First-principles data

SiP, 2D sheet, bilayer, parallel stacking, P over Si
functional: rVV10
E_vac − E_VBM: 5.58 eV

Sb₂SSe₂, 2D sheet, bilayer, one layer rotated by 180°, Se directly above Se
functional: rev-vdW-DF2
E_vac − E_VBM: 5.50 eV

Mg2Ga2S5, sheet
functional: MS0
E_vac − E_VBM: 5.77 eV

Ag₂BrI, 2D sheet, bilayer, one layer rotated by 180°, I at the hollow site
functional: rev-vdW-DF2
remark: doubtful
E_vac − E_VBM: 6.24 eV

PbAt₂, 2D sheet, bilayer, parallel stacking, At over Pb
functional: rev-vdW-DF2
E_vac − E_VBM: 6.03 eV

Po₂Bi₂S, 2D sheet, bilayer, parallel stacking, Po over S
functional: PBEsol+D3
E_vac − E_VBM: 4.80 eV

NbS₂H, 2D sheet, bilayer, one layer rotated by 180°, S directly above Nb
functional: r2SCAN+rVV10
E_vac − E_VBM: 6.52 eV

GaSe, 2D sheet, bilayer, one layer rotated by 180°, Se over deeper-lying Se
functional: r2SCAN+D4
E_vac − E_VBM: 5.66 eV

Sc₂Se₃, 2D sheet, bilayer, one layer rotated by 180°, Se over deeper-lying Se
functional: r2SCAN+D3(BJ)
E_vac − E_VBM: 6.65 eV

TlCaSCl, 2D sheet
functional: SCAN+rVV10
remark: doubtful
E_vac − E_VBM: 7.23 eV

LaFI₂, 2D sheet, parallel bilayer, I-on-I stacking
functional: LDA
E_vac − E_VBM: 6.68 eV

ZnPbSeTe, 2D sheet, bilayer, one layer rotated by 180°, Se directly above Te
functional: v2-sregTM
remark: doubtful
E_vac − E_VBM: 5.44 eV

SnAt2, sheet, two layers, parallel, At over At
functional: HSE06
E_vac − E_VBM: 5.64 eV

MgSnSi2O6, sheet, two layers, parallel, Sn over Mg
functional: LDA
remark: doubtful
E_vac − E_VBM: 3.04 eV

NpO₂F₂, 2D sheet, parallel bilayer, O-on-O stacking
functional: HSE03
E_vac − E_VBM: 9.42 eV

CrSCl, sheet, two layers, turned 180°, Cl over Cl
functional: LDA
remark: doubtful
E_vac − E_VBM: 6.33 eV

SnZnO₃, 2D sheet, parallel-stacked bilayer with O directly above non-interfacial O
functional: HSE12s
remark: doubtful
E_vac − E_VBM: 6.43 eV

CdBr2, sheet, two layers, parallel, Br over a deeper Br
functional: r2SCAN+D3(BJ)
E_vac − E_VBM: 7.58 eV

ZrSeHI, 2D sheet, bilayer, parallel stacking, Se over Zr
functional: rev-vdW-DF2
remark: doubtful
E_vac − E_VBM: 3.24 eV

Te₂As₂S, 2D sheet, bilayer, one layer rotated by 180°, Te directly above S
functional: sX-LDA
E_vac − E_VBM: 5.23 eV

GaInSe₂, 2D sheet, bilayer, parallel stacking, Se over Ga
functional: r2SCAN+D3(BJ)
remark: doubtful
E_vac − E_VBM: 5.59 eV

AlGaSeS, 2D sheet, bilayer, parallel stacking, Se over S
functional: r2SCAN-L
remark: doubtful
E_vac − E_VBM: 5.08 eV

LuOBr, sheet, two layers, parallel, Br over O
functional: LDA
E_vac − E_VBM: 7.29 eV

BSe, 2D sheet
functional: mBEEF
E_vac − E_VBM: 6.14 eV

SiS₂, 2D sheet
functional: rVV10
E_vac − E_VBM: 6.62 eV

GeP, 2D sheet
functional: r2SCAN
E_vac − E_VBM: 5.99 eV

MgCaSbI, 2D sheet, bilayer, one layer rotated by 180°, I directly above Ca
functional: HSE06+D3
E_vac − E_VBM: 5.57 eV

In₂Ca₂S₅, 2D sheet, parallel bilayer, S-on-S stacking
functional: r2SCAN+rVV10
E_vac − E_VBM: 5.90 eV

Bi₂Pb₂S₅, 2D sheet, parallel-stacked bilayer with S directly above non-interfacial S
functional: r2SCAN+rVV10
E_vac − E_VBM: 6.29 eV